Computed values

r2SCAN predicts that manganoquadratite (MnAgAsS3) has an average net Bader charge per Ag atom of 0.48 e, an average net Bader charge per Mn atom of 1.27 e, an average net Bader charge per As atom of 0.88 e and an average net Bader charge per S atom of -0.88 e.